r2SCAN run on silicon (Fd3̄m), Lomer edge dislocation with an Zr interstitial, Burgers vector 1/2⟨110⟩, line along ⟨110⟩, glide plane (001), core structure: 5/7 ring, one defect per 15.4 Å of line (remark: this method missed its lab check; may be much too strong, as the cell's other dislocations add to the shear; the crystal between the cell's cores is strongly sheared) finished: binding energy to the dislocation (positive = attractive) for a mid-gap Fermi level, charge state 0 at the core and +1 in the bulk = 1.88 eV, binding energy to the dislocation in charge state +1 (positive = attractive) = 1.62 eV, binding energy to the dislocation in charge state 0 (positive = attractive) = 2.13 eV
HSE06 on r2SCAN geometries run on silicon carbide (P6₃mc), Sc substituting for Si at the C-core basal-plane 90° Shockley partial, 4H polytype, Burgers vector 1/3⟨1-100⟩, line along ⟨11-20⟩, glide plane (0001), core structure: glide set, with the single-period reconstruction, one defect per 12.3 Å of line (remark: the same calculation in r2SCAN missed its lab check in Si) finished: defect–dislocation binding energy at EF = EV + 0.51 eV, positive for attraction = 1.95 eV, defect–dislocation binding energy at EF = EV + 2.61 eV, positive for attraction = 1.16 eV
dielectric-dependent r2SCAN hybrid on r2SCAN geometries run on indium phosphide (F4̄3m), As substituting for P at the P core of a 90° Shockley partial, Burgers vector 1/6⟨112⟩, line along ⟨110⟩, glide plane (111), core structure: glide set, with the double-period reconstruction, one defect per 16.7 Å of line (remark: the same calculation in r2SCAN missed its lab check in Si) finished: binding energy to the dislocation in charge state 0 (positive = attractive) = 0.10 eV